Simulation summary

MgSb₂P₂O₁₀ in P1, germanium dopant on a phosphorus site (site 1 of 2), substitution level 1/6 by GGA-PBEsol → substitutional energy 3.23 eV
MgZr₃Pt₂PdAl₂ in Cm, neutral magnesium-on-platinum antisite, 27 atoms per supercell, pure elements as reference by GGA-PBEsol → energy of formation 2.99 eV
ordered In₀.₅Al₀.₅Po in I4/mcm by r²SCAN → maximum zone-centre vibrational frequency of the computational cell 304.6 cm⁻¹
ZrSeTe, sheet by HSE (remark: doubtful) → CBM depth below vacuum 4.72 eV
Au₄In₅Sn₃ in Cm, gallium dopant on an indium site (site 3 of 5), substitution level 1/15 by r²SCAN → substitutional energy 0.25 eV
TiAl3-type VPt₃, arsenic dopant on a platinum site (site 2 of 2), substitution level 1/24 by GGA-PBEsol → substitutional energy 1.01 eV
GdCuO2, (11-20) film, about 7 Å thick (on the ordered crystal's own axes), with Ga for the outermost Gd by HSE → net spin moment 0.88 Bohr magnetons per atom
Ge3Si in C2, neutral Ge vacancy (site 3 of 5), 24-atom cell by r²SCAN → mean outward displacement of first-shell atoms from the defect site 0.222 angstrom, maximum atomic displacement in the host lattice 0.908 angstrom